Computed values

| Compound | Symmetry | System | Method | Remark | Result |
|---|---|---|---|---|---|
| InGaZnO₄ | P2/m | substitutional Pt on the Ga site, no cation disorder, net spin moment per supercell 1 μB in charge state +2 and 0 μB in charge state +1 | HISS | this method missed its lab check | (+1/+2) thermodynamic transition level above the valence band edge 0.74 eV; (+1/+2) thermodynamic transition level below the conduction band edge 3.30 eV |
| the gas-phase dissociative ionization e⁻ + TiF4(PH3) → TiF3(PH3)⁺ + F + 2 e⁻ | - | - | PBE0-D3(BJ)//ωB97X-D3(BJ) | not checked against measurements | 0 K thermochemical limit for the reaction 12.65 eV |
| dissociation of adsorbed OH into adsorbed H and O on Ru(101̄5) | - | - | optB88-vdW//rev-vdW-DF2 | the same calculation in rev-vdW-DF2 missed its lab check | forward activation barrier from the adsorbed reactant 0.94 eV |
| stack of amorphous HfO2 on monolayer MoS2 | - | interface-2 | r²SCAN+rVV10 | one small model of the interface; the same calculation in HSE06 missed its lab check | valence band offset (VBM of monolayer MoS2 less that of amorphous HfO2) 0.51 eV; conduction band offset (CBM of amorphous HfO2 less that of monolayer MoS2) 2.18 eV |
| CaF₂ | Fm3̄m | substitutional As on the F site, using elemental reference phases for the atomic chemical potentials | DFT-HSE06 | not checked against measurements | formation energy E_f of the defect with charge 0 for a Fermi level at the top of the valence band 10.84 eV; formation energy E_f of the defect with charge -1 for a Fermi level at the top of the valence band 17.04 eV; formation energy E_f of the defect with charge -2 for a Fermi level at the top of the valence band 24.09 eV |
| gaseous Mg(OEt) | - | name: ethoxomagnesium | ωB97M-V//ωB97X-D3(BJ) | - | Mg 3s character of the vertically ionized orbital 82 %; ionized-orbital character not attributable to occupied free-atom shells (vertical ionization) 11 %; √⟨r²⟩ of the orbital emptied upon vertical ionization 1.8 Å |
| hydroxylated monoclinic HfO2(-111), with 2.3 terminal OH and 2.3 bridging OH per nm² | - | intact adsorbed MeCHO, coverage 0.76 per nm² | r²SCAN on r²SCAN+rVV10 geometries | a bond of the surface opens | adsorbate-induced vacuum level shift relative to the adsorbate-free surface -0.04 eV |
| reaction Ni(iPr-dad)* → Ni* + iPr-dad* on Ni(111) | - | iPr-dad: 1,4-diisopropyl-1,4-diazabutadiene | rev-vdW-DF2 | this method puts whole depositions too far uphill | Δ_rE for separately adsorbed species 0.39 eV |
| In-Zn-O in the amorphous phase (In:Zn at. ratio 1:5) | - | O atom (of a hydroxyl; neighbours Zn at 2.01 Å (which has 4 O), Zn at 2.03 Å (4 O), Zn at 2.10 Å (4 O); H at 0.977 Å; 0.98 Å from the defect) at interstitial H (charge -1; as a hydroxyl; nearest metals In at 2.3 Å, Zn at 2.4 Å, Zn at 2.5 Å, Zn at 2.5 Å and Zn at 2.6 Å) | DFT-r2SCAN | not checked against measurements; a learned potential made the glass; metals trap two of the electrons, and in HSE06 such forms are almost never as stable as charge +1; without the cell's charged background, about 0.2 eV higher per unit of positive charge; with the core hole its sign may differ | initial-state ΔBE(O 1s) vs. the O mean in the defect-free film 0.99 eV; initial-state oxygen 1s core-electron binding energy minus that of the same atom without the defect 0.69 eV |
| tetragonal P42/nmc ZrO₂ with Pb substituting 3.12% of the cation sites and charge-compensating vacancies on 1.56% of the O sites | - | relaxed lattice parameters and positions (zero stress), one Zr₃₁PbO₆₃ SQS, no configurational averaging | r²SCAN+rVV10 | this method missed its lab check | total energy difference with respect to the polar Pca2_1 polymorph 26.1 meV per formula unit |
| Sn in place of one Al atom 4.2 Å below the Al/Ni-terminated NiAl(110) surface | - | - | BEEF-vdW on rescaled rev-vdW-DF2 geometries | the same calculation in rev-vdW-DF2 missed its lab check on pure metals | impurity formation energy E_form for Sn in place of Al, relative to the elemental solids α-Sn and Al 1.68 eV |
| MgO (halite structure) | - | (111) film at 0% biaxial strain, space group Fm-3m | r²SCAN+rVV10 | not checked against measurements | total-energy difference (strained minus stress-free cell) 0.2 meV per formula unit; mean biaxial stress (negative if compressive) 0.0 GPa |
| diamond cubic Si | Fd-3m | interstitial Be, net spin 1 μB at charge +1 and 0 μB at charge 0, in a metastable form at charge 0 | DFT-r2SCAN | - | ΔQ (+1/0) 0.67 amu^½ Å; largest atomic displacement between the +1 and 0 charge states 0.03 Å |
| the aqueous reaction NH3 + Ti(OH)3(OTi(OH)3) → Ti(OH)3(NH2) + Ti(OH)4 | - | undissociated molecules at 1 mol/L in pure water, no explicit solvent | ωB97M-V/SMD//B3LYP-D4 | checked against only a few measurements | reaction free energy at 25 °C 25.7 kJ mol⁻¹; change in electronic energy on reaction 30.6 kJ mol⁻¹ |
| O-deficient, Ba-doped monoclinic ZrO₂ (P21/c), 6.25% of cation sites holding Ba and 3.12% of O sites empty for charge neutrality | - | in-plane lattice fixed to the polar phase's (111) plane at +2% biaxial strain, most stable orientation of this phase, one Zr₃₀Ba₂O₆₂ special quasirandom structure | r²SCAN+rVV10 | not checked against measurements | min(a_pc, b_pc, c_pc) 4.998 Å; b_pc (a_pc ≤ b_pc ≤ c_pc) 5.189 Å; longest pseudocubic lattice parameter 5.364 Å |
| SiF₂N(CH₃)₂ adsorbed on the Si-terminated Mo₃Si(110) surface | - | - | rev-vdW-DF2 | - | minimum adsorbate–surface N–Si distance 1.97 Å; minimum adsorbate–surface Si–Mo distance 2.49 Å; shortest bond between an Si atom of the adsorbate and an Si atom of the surface 2.75 Å; longest C–N bond in the adsorbed species 1.49 Å; nitrogen–silicon bond length in the adsorbate 1.91 Å; silicon–fluorine bond length in the adsorbate 1.62 Å |
| model Ru native oxide: disordered RuO₂ overlayer on Ru(0001), 3.8 OH per nm² | - | HfCl4 adsorbed on a full inhibitor layer of bis(dimethylamino)dimethylsilane (bound by SiMe2(NMe2)2 + H* → SiC4H12N* + C2H7N; 1.9 per nm²), less one molecule per cell,, A = 1.57 nm² per cell | transition-state theory on rev-vdW-DF2//r²SCAN+rVV10 | not checked against measurements; its electronic state is in doubt; one patch of a glass that a learned potential made; with estimated vibrations | Arrhenius parameter E_a of molecular desorption at 250 °C 1.65 eV; log10 of the molecular desorption rate constant in s⁻¹ at 150 °C -0.9; log10 of the molecular desorption rate constant in s⁻¹ at 250 °C 2.8; log10 of the molecular desorption rate constant in s⁻¹ at 350 °C 5.4 |
| TiN(111) ending in a complete oxygen layer at the would-be nitrogen sites, with every third O atom bonded to H | - | bis(cyclopentadienyl)dihydridomolybdenum adsorbed, A = 0.93 nm² per cell | r²SCAN+rVV10 | not checked against measurements | molecular ΔE_ads (negative for binding) -1.10 eV |
| amorphous Al2O3 with 7.2 OH per nm² | - | Al atom (bonded to 3 C, and to O of the surface) of intact adsorbed AlEt3, coverage 0.90 per nm² | PBEsol ΔSCF on r²SCAN+rVV10 geometries | its lab check passed, but had no case like this; one small patch, and a learned potential made the glass; the surface is metastable, as it has a lower form; its calibration, in a metal, may not carry over | Al 2p3/2 BE (vs. E_vac of the adsorbate-free surface, one-point calibration to experiment) 76.77 eV |
| [001] symmetric tilt boundary Σ17(530) in Ag (fcc) | - | - | DFT-PBEsol | not checked against measurements | work of separation, W_sep 1.83 J m⁻² |
| reaction Ir(EtCp)(chd)* → Ir(chd)* + (EtCp)* on Ir(111) | - | chd: 1,3-cyclohexadiene | RPBE//rev-vdW-DF2 | this method puts whole depositions too far uphill | Δ_rE for separately adsorbed species -2.21 eV |
| beta-Ga2O3 | C2/m | Mn on Ga's site, on the Ga site with 6 O neighbours at a mean 2.00 Å, net spin 3 μB at charge +1 and 4 μB at charge 0 | DD-r²SCAN | the host also self-traps holes; such values missed their lab check | E_em for hole capture at q = 0 (vertical, if radiative) 1.21 eV; vertical photoionization energy for hole emission from charge state +1 3.90 eV |
| SiCl₃* → SiCl₂* + Cl* on Si-terminated TiSi(210) (b < c < a) | - | - | r²SCAN+rVV10//rev-vdW-DF2 | not checked against measurements | Δ_rE for separately adsorbed species -0.04 eV |
| Pd₃B | Pnma | r²SCAN geometry, c < a < b setting | r²SCAN + Boltzmann transport with a constant mean free path | this method missed its lab check; the bands' parts of the mean Hall coefficient nearly cancel, so unequal scattering could change even its sign | apparent charge-carrier density from the modulus of the mean Hall constant at 295 K 5.21 ×10²² cm⁻³; Hall mobility per nm of mean free path at 295 K 0.915 cm²/Vs |